We ran MACE-MPA-0 (machine-learned potential) on Ba₃Ca₂S₆Sn [#5] and found that its VRH shear modulus G is 23.99 GPa, its aggregate Young's modulus Y (VRH) is 59.61 GPa, its Voigt-Reuss-Hill Poisson ratio ν_VRH is 0.243, its polycrystalline longitudinal elastic wave velocity vl is 4.312 km s⁻¹, its speed of sound (shear waves, polycrystal) is 2.514 km s⁻¹ and its elastic Debye temperature θD is 269.3 K.

We ran PET-OMat-S (machine-learned potential) on MgCu2GeTe4 [I-42m] and found that its VRH shear modulus G is 18.47 GPa, its aggregate Young's modulus Y (VRH) is 48.84 GPa, its C11 is 61.25 GPa, its C12 is 39.25 GPa, its C13 is 37.84 GPa and its C33 is 59.27 GPa.

When AsNi₆Si [#123] is calculated with hybrid DFT (HSE06), the VRH shear modulus G is 92.29 GPa, the aggregate Young's modulus Y (VRH) is 243.0 GPa, the C11 is 327.9 GPa, the C12 is 168.5 GPa, the C13 is 166.6 GPa and the C33 is 326.0 GPa.

When Al₄BaSr [#44] is calculated with PET-OMat-S (machine-learned potential), the VRH shear modulus G is 31.63 GPa, the aggregate Young's modulus Y (VRH) is 75.23 GPa, the Voigt-Reuss-Hill Poisson ratio ν_VRH is 0.189, the polycrystalline longitudinal elastic wave velocity vl is 4.858 km s⁻¹, the speed of sound (shear waves, polycrystal) is 3.007 km s⁻¹ and the elastic Debye temperature θD is 331.8 K.

When Cu₂InO₄Sc [#10] is calculated with PET-OMAD-S (machine-learned potential), the VRH shear modulus G is 39.31 GPa, the aggregate Young's modulus Y (VRH) is 107.7 GPa, the Voigt-Reuss-Hill Poisson ratio ν_VRH is 0.370, the polycrystalline longitudinal elastic wave velocity vl is 5.861 km s⁻¹, the speed of sound (shear waves, polycrystal) is 2.663 km s⁻¹ and the elastic Debye temperature θD is 378.8 K.

We ran MACE-MPA-0 (machine-learned potential) on Hg₂STe₃Zn₂ [#160] and found that its VRH shear modulus G is 17.06 GPa, its aggregate Young's modulus Y (VRH) is 45.02 GPa, its C11 is 67.77 GPa, its C12 is 30.06 GPa, its C13 is 24.92 GPa and its C33 is 79.34 GPa.

We ran PET-OMAD-S (machine-learned potential) on AlInZr₂ [#65] and found that its VRH shear modulus G is 52.05 GPa, its aggregate Young's modulus Y (VRH) is 133.3 GPa, its Voigt-Reuss-Hill Poisson ratio ν_VRH is 0.281, its polycrystalline longitudinal elastic wave velocity vl is 5.036 km s⁻¹, its speed of sound (shear waves, polycrystal) is 2.780 km s⁻¹ and its elastic Debye temperature θD is 339.9 K.

We ran rVV10 on As₂SSb₂SeTe₄ [#10] and found that its VRH shear modulus G is 21.04 GPa, its aggregate Young's modulus Y (VRH) is 52.85 GPa and its Voigt-Reuss-Hill Poisson ratio ν_VRH is 0.256.

When AlCuHg₂S₄ [#82] is calculated with PET-OMAD-S (machine-learned potential), the VRH shear modulus G is 21.92 GPa, the aggregate Young's modulus Y (VRH) is 59.60 GPa, the C11 is 89.03 GPa, the C12 is 63.20 GPa, the C13 is 61.93 GPa and the C33 is 84.62 GPa.

We ran MACE-MPA-0+D3(BJ) (machine-learned potential) on HS₂Ta [#160] and found that its VRH shear modulus G is 31.83 GPa, its aggregate Young's modulus Y (VRH) is 79.45 GPa, its C11 is 214.9 GPa, its C12 is 54.46 GPa, its C13 is 2.08 GPa and its C33 is 52.34 GPa.

We ran PET-MAD-S 1.6 (machine-learned potential) on Mo₅Ta₃ [#69] and found that its VRH shear modulus G is 80.09 GPa, its aggregate Young's modulus Y (VRH) is 208.3 GPa, its Voigt-Reuss-Hill Poisson ratio ν_VRH is 0.301, its polycrystalline longitudinal elastic wave velocity vl is 4.671 km s⁻¹, its speed of sound (shear waves, polycrystal) is 2.493 km s⁻¹ and its elastic Debye temperature θD is 325.9 K.

We ran PET-OMAD-S (machine-learned potential) on B₃NP₂ [#44] and found that its VRH shear modulus G is 166.5 GPa, its aggregate Young's modulus Y (VRH) is 391.7 GPa, its Voigt-Reuss-Hill Poisson ratio ν_VRH is 0.176, its empirically predicted hardness HV is 25.15 GPa, its polycrystalline longitudinal elastic wave velocity vl is 11.59 km s⁻¹ and its speed of sound (shear waves, polycrystal) is 7.268 km s⁻¹.

When Cu3ScAl2O6 [C2/m] is calculated with DFT (PBEsol), the VRH shear modulus G is 67.25 GPa, the aggregate Young's modulus Y (VRH) is 178.0 GPa, the highest zone-center phonon frequency of the computed cell is 733.3 cm^-1, the energy relative to the composition-weighted average of CuAlO₂ and CuScO₂ in their R3̄m forms is 31.96 meV/atom, the Voigt-Reuss-Hill Poisson ratio ν_VRH is 0.324 and the polycrystalline longitudinal elastic wave velocity vl is 7.215 km s⁻¹.

We ran PET-MAD-S 1.6 (machine-learned potential) on Cd₃SSeTe [#8] and found that its VRH shear modulus G is 14.80 GPa, its aggregate Young's modulus Y (VRH) is 40.13 GPa, its highest zone-center phonon frequency of the computed cell is 262.6 cm^-1, its energy relative to the composition-weighted average of Cd₃STe₂ and Cd₃SSe₂ in their P3m1 forms is 3.954 meV/atom, its Voigt-Reuss-Hill Poisson ratio ν_VRH is 0.356 and its polycrystalline longitudinal elastic wave velocity vl is 3.508 km s⁻¹.

When Ca₂CdP₂ [#156] is calculated with DFT (PBEsol), the VRH shear modulus G is 29.72 GPa, the aggregate Young's modulus Y (VRH) is 75.07 GPa, the C11 is 98.38 GPa, the C12 is 40.77 GPa and the C13 is 38.00 GPa.

We ran PET-OMat-S (machine-learned potential) on CrMo₂Ta₃ [#123] and found that its VRH shear modulus G is 58.16 GPa, its aggregate Young's modulus Y (VRH) is 160.2 GPa, its C11 is 337.8 GPa, its C12 is 154.4 GPa, its C13 is 159.6 GPa and its C33 is 340.9 GPa.